DFT results

We ran HSE06 hybrid DFT on cubic HfPdCuIn (#216) (remark: doubtful: it includes the strain energy of another functional's geometry) and found that its heat of formation is -0.57 eV/atom. We ran HSE06 hybrid DFT on tetragonal Ti2W (#139) (remark: doubtful: it includes the strain energy of another functional's geometry) and found that its heat of formation is 0.11 eV/atom. We ran DFT-LDA on tetragonal Co2PtPdSi2 (#99) (remark: doubtful: it includes the strain energy of another functional's geometry) and found that its heat of formation is -0.61 eV/atom. We ran TM on monoclinic Sn2Ge3S2Se3 (#8) (remark: doubtful: it includes the strain energy of another functional's geometry) and found that its heat of formation is -0.31 eV/atom. We ran DFT (PBEsol) on orthorhombic CuAu5Ag2In6Sn2 (#42) and found that its heat of formation is -0.14 eV/atom. We ran LAK on tetragonal SnSi3O8 (#115) (remark: doubtful: it includes the strain energy of another functional's geometry) and found that its heat of formation is -2.62 eV/atom. We ran rev-vdW-DF2 on orthorhombic RbSnCl3 (#38) (remark: doubtful: it includes the strain energy of another functional's geometry) and found that its heat of formation is -1.56 eV/atom. When rhombohedral Bi2AsSe (#166) is calculated with MACE-MPA-0 (machine-learned potential) (remark: doubtful: it relaxed to a cell whose proportions differ from the given one's by over 8%), the heat of formation is -0.14 eV/atom. When monoclinic ScHfAu4 (#12) is calculated with r2SCAN meta-GGA, the heat of formation is -0.77 eV/atom. When tetragonal Sc5PtNi4 (#123) is calculated with MACE-MPA-0 (machine-learned potential), the heat of formation is -0.65 eV/atom. We ran r2SCAN+rVV10 on rhombohedral Ni6ZnGa8 (#148) (remark: doubtful: it includes the strain energy of another functional's geometry) and found that its heat of formation is -0.41 eV/atom. We ran MACE-MPA-0 (machine-learned potential) on trigonal FeCo3Ga2 (#164) and found that its heat of formation is -0.24 eV/atom.